the gas-phase bond fission of NbCl4(NCO) yielding NbCl3(NCO) + Cl was studied in r2SCAN-D4//ωB97X-D3(BJ) (remark: not checked against measurements), where its bond dissociation energy at 0 K equals 3.24 eV. Within CCSD(T)//ωB97X-D3(BJ), the gas-phase dissociative ionization e⁻ + ReO2(OH) → ReO(OH) + O⁺ + 2 e⁻ (remark: not checked against measurements; a large triples correction) is found to have a thermodynamic energy threshold E_thr at 0 K of 20.49 eV. A Zn atom (bonded to 4 O; 3.73 Å from the defect) at interstitial H (charge +1; as a hydroxyl; nearest metals Zn at 2.4 Å, In at 2.6 Å, In at 2.6 Å, Ga at 2.9 Å and Ga at 3.0 Å) in amorphous indium gallium zinc oxide with an atomic ratio of In:Ga:Zn = 1:2:1 was studied in LAK on r2SCAN geometries (remark: such values missed their lab check; a learned potential made the glass), where its C_Q (e²qQ/h) of ⁶⁷Zn equals -16.8 MHz. a slab model of the orthorhombic Pca21 Hf0.5Zr0.5O2 (110) surface (free-standing, 8 cation layers) (polar axis along c, alternating Hf/Zr layers, 3 extra O per 37 Å² on each face, bound as peroxide) was studied in r2SCAN+rVV10 (remark: not checked against measurements), where its mean bond length of peroxide O bound to 3 cations (at the face with the lower vacuum level) equals 2.22 Å and its mean Bader charge of peroxide O bound to 3 cations (at the face with the lower vacuum level) equals -0.78 e. the aqueous cleavage of the Ti-N bond of Ti(OH)3-NHTi(OH)3 (a cluster model of the oxidised surface of a nitride of Ti) by HO2⁻ (keeping its O-O bond) (pathway with the entering group first bound to the metal, at 1 M etchant with 3 more explicit waters) was studied in LC-ωPBE-D3(BJ)/SMD//B3LYP-D4 (remark: this method missed its lab check; includes the metal's uptake of water; the metal may hold too few waters; forms with a further bridge, which can be much lower, were left out), where its ΔG_PC relative to isolated reactants (T = 25 °C) equals -127.7 kJ mol⁻¹. Ta(NMe2)5 adsorbed on Si(100)-(2×1), with one Cl on each dimer atom (not dissociated, surface concentration 0.85E14 cm-2) was studied in rev-vdW-DF2//r2SCAN+rVV10 (remark: not checked against measurements; the gap nearly closes, so it's sensitive to the cell and method), where its E_slab+ads − E_slab − E_ads,free equals -0.64 eV. the gas-phase ion-pair formation e⁻ + Ti(SiMe3)Cl3 → TiCl3⁻ + SiMe3⁺ + e⁻ was studied in B2GP-PLYP-D3(BJ)//ωB97X-D3(BJ) (remark: not checked against measurements), where its thermodynamic energy threshold E_thr at 0 K equals 6.25 eV. Within r2SCAN meta-GGA, Ce-alloyed polar Pca2₁ HfO2 with Ce on 12.5% of cation sites (stress-free, one Hf28Ce4O64 SQS, monodomain, 1 = long axis, 3 = polarization direction with fluorite as the nonpolar reference) (remark: not checked against measurements) is found to have a second-order elastic constant C11 of 351 GPa, a second-order elastic constant C22 of 395 GPa, a second-order elastic constant C33 of 390 GPa, a second-order elastic constant C23 of 137 GPa, a second-order elastic constant C13 of 112 GPa and a second-order elastic constant C12 of 142 GPa. the vapor-phase conversion of AlF3 and SiH2Cl2 into AlHF2 and SiHCl2F by exchange of ligands was studied in transition-state theory with Eckart tunneling on ωB97M-V//ωB97X-D3(BJ) (remark: not checked against measurements), where its log10 P_rxn (per collision, T = 100 °C, high-pressure limit) equals -9.5, its log10 P_rxn (per collision, T = 200 °C, high-pressure limit) equals -8.5, its log10 P_rxn (per collision, T = 300 °C, high-pressure limit) equals -7.9 and its log10 P_rxn (per collision, T = 400 °C, high-pressure limit) equals -7.5. the gas-phase reaction Al(acac)(CH3)2 → Al(acac)(CH3) + CH3 (acac: acetylacetonate) was studied in ωB97M-V//PBE0-D3(BJ) (remark: not checked against measurements), where its reaction enthalpy at 298 K equals 333.4 kJ mol⁻¹. An O atom (bonded to 2 Ga and 1 Zn; 3.40 Å from the defect) at an O vacancy (charge 0; the missing O was bonded to 1 Ga and 2 Zn; nearest metals Ga at 1.5 Å, Zn at 1.6 Å, Zn at 2.0 Å, Ga at 3.1 Å and Zn at 3.6 Å) in amorphous gallium zinc oxide with an atomic Ga:Zn ratio of 1:2 was studied in r2SCAN meta-GGA (remark: such values missed their lab check; a learned potential made the glass; the sign means little, as η is near 1), where its ¹⁷O C_Q equals 3.48 MHz and its quadrupolar asymmetry parameter η_Q equals 0.93. Ca(Al)–C(O) in corundum (Al2O3) (charge +1, C1 symmetry, local vibrational mode: the 2nd highest of 2) was studied in r2SCAN meta-GGA (remark: its lab check passed, but had no case like this), where its change in harmonic wavenumber when the defect's carbon-12 atom is replaced by carbon-13 equals -18.1 cm-1 and its change in harmonic vibrational frequency on ¹⁸O labelling of one ¹⁶O lying 1.50 Å from the C of the defect equals -11.7 cm-1. Within HSE06 (partly with r2SCAN force constants) + T-matrix and Boltzmann transport, Pt on Ga's site in β-Ga2O3 [C2/m] (octahedral Ga site, charge +1, no free-carrier scattering, 1e20 defects/cm³, averaged over directions) (remark: the same calculation in r2SCAN missed its lab check on dopants that give free carriers; the defect's scattering is probably a little low) is found to have a thermal conductivity (lattice part, 200 K) of 23.2 W/(m·K), a thermal conductivity (lattice part, 400 K) of 10.9 W/(m·K) and a thermal conductivity (lattice part, 600 K) of 7.21 W/(m·K). Within r2SCAN meta-GGA, an In atom (bonded to 5 O; to 6 O without the defect; 2.20 Å from the defect) at an O vacancy (charge +2; the missing O was bonded to 3 In; nearest metals In at 2.1 Å, In at 2.2 Å, In at 2.6 Å, In at 2.7 Å and Zn at 3.6 Å) in amorphous In-Ga-Zn oxide (In:Ga:Zn = 3:1:2) (remark: not checked against measurements; a learned potential made the glass; without the cell's charged background, about 0.2 eV higher per unit of positive charge; with the core hole its sign may differ) is found to have a ΔE_B(In 1s, initial state) with respect to the pristine-film In average of 0.55 eV and an In 1s binding energy shift in the initial-state approximation, relative to the same atom without the defect of 0.30 eV. Within r2SCAN meta-GGA, a Zn atom (neighbours O at 1.88 and 2.19 Å; H at 1.68 Å; nearest metal Ga at 2.54 Å; 1.68 Å from the defect) at an O vacancy holding one H (charge 0; as H on metal; the missing O was bonded to 1 In and 2 Zn; nearest metals Zn at 1.9 Å, In at 2.4 Å, Zn at 2.9 Å, Ga at 3.1 Å and Ga at 3.4 Å) in reduced-density amorphous InGaZnO4 (ρ = 5.24 g cm⁻³) (remark: not checked against measurements; a learned potential made the glass; the structure isn't a minimum in HSE06; the isotropic part lacks core polarization; this form is never the stable one in HSE06) is found to have an isotropic part of the ⁶⁷Zn hyperfine interaction of 330 MHz, a ⁶⁷Zn hyperfine tensor eigenvalue closest to zero of 314 MHz, a ⁶⁷Zn hyperfine principal value (intermediate in magnitude) of 318 MHz and a ⁶⁷Zn hyperfine coupling A_zz (largest-magnitude principal value) of 357 MHz. Within PBEsol ΔSCF on r2SCAN+rVV10 geometries, a surface Ir atom (bonded to O and 9 Ir, and to C of the adsorbate; 1.2 Å below the adsorbate-free surface's top heavy atom; one of 2 alike) beside reacted Mo(CO)6 (split into C5MoO5 (on Ir and O) and CO (on Ir)) on (2×2) phase of fcc-site O on Ir(111) at 1/4 ML coverage (0.98 nm⁻² coverage) (remark: its lab check passed, but had no case like this; other products may be lower) is found to have an Ir 4f7/2 BE (vs. E_F, one-point calibration to experiment) of 60.75 eV and an iridium 4f7/2 core-electron binding energy shift (ΔCEBE) from the same level in the substrate of -0.06 eV.